Calculated properties

| formula | symmetry | case | experimental value | functional | remark | result |
|---|---|---|---|---|---|---|
| beta-Cr2N | P-31m | - | - | HSE06 | - | electronic DOS in a window of about ±0.4 eV centered on the Fermi energy 0.617 states/eV per atom |
| NiMo2W3(010) slab | Amm2, orthorhombic | thickness t = 6.4 Å | - | HSE06 | doubtful: it includes the strain energy of another functional's geometry | surface energy 3.34 J/m^2 |
| BiMgRb | P4/nmm, tetragonal | tellurium-for-bismuth substitution (Te(Bi)), substitution level 1/8 | - | PBEsol | - | substitutional energy -0.30 eV |
| Sn2CdMgK4(11-20) slab | P-6m2, hexagonal | thickness t = 10.4 Å | - | r2SCAN | - | mean nearest-neighbour distance 3.176 Å; distance between the top and bottom atomic planes of the slab 8.745 Å; shortest interatomic distance 2.795 Å |
| Zr3Ta2C5 | - | (100) film, about 14 Å thick ({211} on the underlying cubic axes), with Al for the outermost Ta | - | HISS | - | electron work function 5.22 eV |
| hexagonal InNi3(10-10) slab | - | thickness t = 4.6 Å | - | PET-OMat-S (machine-learned potential) | - | surface energy 1.26 J/m^2 |
| SrGeV2O8 | C2/m | (100) surface, 8.4 Å film | - | HSEsol | - | computed VBM–CBM gap 2.44 eV |
| ZnNi4Y2Ge3 | C222, orthorhombic | aluminum-for-nickel substitution (Al(Ni)) (site 2 of 3), substitution level 1/12 | - | PBEsol | - | substitutional energy 0.15 eV |
| NaFrH2 | P4/nmm, tetragonal | neutral hydrogen-site vacancy (V(H)) (4-fold site), vs. pure elements, 32 atoms/cell | - | HSE06 | doubtful: it includes the strain energy of another functional's geometry | E_f 0.95 eV |
| GaIr5Mg2B2 | P4/mbm, tetragonal | gold-for-iridium substitution (Au(Ir)) (4-fold site), substitution level 1/20 | - | PBEsol | doubtful | electronic DOS in a window of about ±0.4 eV centered on the Fermi energy 0.266 states/eV per atom |
| Ti4Nb3Pd | Pmmm | neutral Ti-on-Nb antisite (8-fold site), 32-atom cell | - | r²SCAN+SOC | - | electronic DOS in a window of about ±0.4 eV centered on the Fermi energy 1.334 states/eV per atom |
| Au2InSb(11-20) slab | R-3m, rhombohedral | thickness t = 10.4 Å | - | PBEsol | - | electronic DOS in a window of about ±0.2 eV centered on the Fermi energy 0.528 states/eV per atom |
| AlY | - | (001) thin film, ≈11 Å thick, Al → In substitution at the outermost Al sites | - | PBEsol | - | mean nearest-neighbour distance 2.936 Å; thickness d from the bottommost to the topmost atom 9.314 Å; substituent–host NN distance in the slab 2.890 Å |
| PbSiGe16C2 | Pm, monoclinic | - | - | OFR2 | doubtful: it includes the strain energy of another functional's geometry | energy of mixing ΔE_mix (reference states: SiGe8C and PbGe8C, both in space group R3m) 6.516 meV per atom |
| In2ZnSc(001) slab | Cmcm, orthorhombic | thickness t = 9.9 Å | - | PBEsol | - | electronic DOS in a window of about ±0.2 eV centered on the Fermi energy 0.746 states/eV per atom |
| PdLaGe2Si(100) slab | I4mm, tetragonal | thickness t = 8.9 Å | - | r2SCAN | - | electron work function 3.76 eV |
| FeCa2N2 | C2/m, monoclinic | - | - | optB88-vdW | not the ground state | electronic DOS in a window of about ±0.4 eV centered on the Fermi energy 0.355 states/eV per atom; near-E_F spin polarization -4.80 %; largest local magnetic moment (spin contribution) 1.570 μB |
| Pt2CoHf3Ge3 | Amm2, orthorhombic | - | - | PBEsol | - | electronic DOS in a window of about ±0.4 eV centered on the Fermi energy 0.571 states/eV per atom; energy of mixing ΔE_mix (reference states: HfPtGe and HfCoGe, both in space group P-62m) -6.503 meV per atom |
| Al2FeRu | Fm-3m, cubic | lead-for-aluminum substitution (Pb(Al)), substitution level 1/16 | - | MS-B86bl | doubtful: the cells may be in different spin or electronic states, so their differences needn't come from the stated change | electronic DOS in a window of about ±0.4 eV centered on the Fermi energy 0.511 states/eV per atom; near-E_F spin polarization -54.68 %; total spin magnetic moment of the cell 10.13 μB; largest local magnetic moment (spin contribution) 1.489 μB |
| TcCs2Cl4I2 | I4/mmm, tetragonal | neutral technetium-site vacancy (V(Tc)), periodic cell with 36 atoms | - | r2SCAN | - | average displacement of first-nearest-neighbor atoms away from the defect site 0.268 Å; greatest distance moved by any host atom 1.670 Å |
| In4GaAs2N3 | C2/m | - | - | SCAN+rVV10 | doubtful: it includes the strain energy of another functional's geometry | energy of mixing ΔE_mix (reference states: In4GaN5 and In4GaAs5, both in space group I4/m) 214.8 meV per atom |
| keatite (SiO2) | - | - | SiO2 (phase not stated): formation enthalpy = -911 kJ/mol (298 K, crystalline) | MS-PBEl | doubtful: it includes the strain energy of another functional's geometry | ΔH_f -2.77 eV per atom |
| InSbSTe2 | Pm | - | - | rVV10 | - | ΔH_f -0.27 eV per atom |
| Sn8CdMgTe10 | P4/m, tetragonal | - | - | SOGGA | - | ΔH_f -0.33 eV per atom |
| PtRh8 | I4/mmm, tetragonal | - | - | PBEsol | - | bulk elastic modulus 296 GPa |
| Co3Mn(100) slab | I4/mmm, tetragonal | thickness t = 6.9 Å | - | HSEsol | - | electronic DOS in a window of about ±0.2 eV centered on the Fermi energy 0.192 states/eV per atom; near-E_F spin polarization -5.19 %; largest local magnetic moment (spin contribution) 4.114 μB |
| Zr5Te4 | I4/m, tetragonal | vanadium-for-zirconium substitution (12-fold site), substitution level 1/15 | - | r2SCAN | - | electronic DOS in a window of about ±0.4 eV centered on the Fermi energy 0.588 states/eV per atom |
| IrZr2P(010) slab | P2_1/m, monoclinic | thickness t = 7.6 Å | - | PET-OMAD-S (machine-learned potential) | - | surface energy 1.95 J/m^2 |
| IrFe2(110) slab | C2/m, monoclinic | thickness t = 7.9 Å | - | HISS | - | electronic DOS in a window of about ±0.2 eV centered on the Fermi energy 0.158 states/eV per atom; near-E_F spin polarization 30.16 %; largest local magnetic moment (spin contribution) 3.476 μB |
| Cs2KMoBr6 | Fm-3m | - | - | revTPSS | doubtful | effective mass of electrons 1.85 m_0 |
| Bi4Ga4CdS | Cm, monoclinic | zinc-for-gallium substitution (Zn(Ga)) (site 4 of 4), substitution level 1/12 | - | PBEsol | - | computed energy separation between the highest filled and lowest empty states 0.000 eV |
| lithium azide (LiN3) | - | - | - | HSE06 | - | shortest interatomic distance 1.164 Å |